Calculated properties

PBE0-D3(BJ)//ωB97X-D3(BJ) gives the gas-phase ion-pair formation e⁻ + SiMe(SiH3) → Si(SiH3)⁺ + CH3⁻ + e⁻ (remark: not checked against measurements) a thermochemical onset at 0 K of 10.81 eV.
B2GP-PLYP-D3(BJ)//ωB97X-D3(BJ) gives the gas-phase DEA channel RuH2(PF3)3 + e⁻ → RuH2(PF3)2 + PF3⁻ (remark: not checked against measurements) a thermochemical onset at 0 K of 2.34 eV.
CCSD(T)//ωB97X-D3(BJ) gives the gas-phase EI fragmentation pathway C2HCl3 + e⁻ → CCl2CCl + H⁺ + 2e⁻ (parent molecule: trichloroethylene) a thermochemical onset at 0 K of 18.32 eV.
CCSD(T)//ωB97X-D3(BJ) gives the gas-phase electron-impact dissociative ionization e + GeHI2 → GeHI⁺ + I + 2e (remark: not checked against measurements) a thermochemical onset at 0 K of 10.28 eV.
r2SCAN-D4//ωB97X-D3(BJ) gives the gas-phase ion-pair dissociation e⁻ + TaFCl2 → TaCl2⁺ + F⁻ + e⁻ (remark: not checked against measurements; a ground state's spin is unsure) a thermochemical onset at 0 K of 10.89 eV.
PBE0-D3(BJ)//ωB97X-D3(BJ) predicts that the gas-phase dissociative electron attachment e⁻ + FeF(CO) → Fe(CO) + F⁻ (remark: not checked against measurements; a ground state's spin is unsure) has a thermochemical onset at 0 K of 2.36 eV.
r2SCAN-D4//ωB97X-D3(BJ) gives the gas-phase ion-pair formation e⁻ + GaMeI2 → GaI2⁻ + CH3⁺ + e⁻ (remark: not checked against measurements) a thermochemical onset at 0 K of 9.85 eV.
B2GP-PLYP-D3(BJ)//ωB97X-D3(BJ) predicts that the gas-phase DEA channel B(CF3)Cl2 + e⁻ → BCl2 + CF3⁻ (remark: not checked against measurements) has a thermochemical onset at 0 K of 2.54 eV.